DFT results

crystal & functional & remark & thermodynamic threshold (T = 0 K) [eV] \\
\hline
gas-phase dissociative electron attachment e⁻ + AlH(OEt) → AlH + OEt⁻ & PBE0-D3(BJ)//ωB97X-D3(BJ) & not checked against measurements & 1.90 \\
gas-phase dissociative electron attachment e⁻ + GeCl3(OMe) → GeCl2(OMe)⁻ + Cl & PBE0-D3(BJ)//ωB97X-D3(BJ) & not checked against measurements & 0.40 \\
the gas-phase dissociative ionization e⁻ + IrH2 → IrH⁺ + H + 2 e⁻ & B2GP-PLYP-D3(BJ)//ωB97X-D3(BJ) & not checked against measurements & 11.82 \\
appearance of F⁺ from gaseous InHFCl under electron impact (co-products: InHCl + 2 e⁻) & PBE0-D3(BJ)//ωB97X-D3(BJ) & not checked against measurements & 22.05 \\
H-loss channel forming AsH(NCO)⁻ in DEA to gaseous AsH2(NCO) & B2GP-PLYP-D3(BJ)//ωB97X-D3(BJ) & not checked against measurements & 1.23 \\
the gas-phase ion-pair formation e⁻ + Si(NMe2)(OH) → Si(OH)⁺ + NMe2⁻ + e⁻ & B2GP-PLYP-D3(BJ)//ωB97X-D3(BJ) & not checked against measurements & 10.14 \\
the gas-phase dissociative electron attachment e⁻ + W(OMe)2 → W(OMe)⁻ + OCH3 & r²SCAN-D4//ωB97X-D3(BJ) & not checked against measurements; a ground state's spin is unsure & 4.12 \\
loss of O⁻ from MoO2(OH) on gas-phase electron attachment to leave neutral MoO(OH) & CCSD(T)//ωB97X-D3(BJ) & not checked against measurements; some of this molecule's thresholds have a large triples correction & 4.99 \\
the gas-phase dissociative ionization e⁻ + SiH2(SiMe3) → SiH(SiMe3) + H⁺ + 2 e⁻ & B2GP-PLYP-D3(BJ)//ωB97X-D3(BJ) & not checked against measurements & 16.71 \\
gas-phase dissociative ionization e⁻ + GeMe2(NH2)2 → GeMe(NH2)2 + CH3⁺ + 2 e⁻ & r²SCAN-D4//ωB97X-D3(BJ) & not checked against measurements & 13.16 \\
gas-phase dissociative ionization e⁻ + GeH3(tBu) → GeH2(tBu) + H⁺ + 2 e⁻ & CCSD(T)//ωB97X-D3(BJ) & not checked against measurements & 17.22 \\
loss of O⁻ from MoO2F on gas-phase electron attachment to leave neutral MoOF & r²SCAN-D4//ωB97X-D3(BJ) & not checked against measurements & 5.00 \\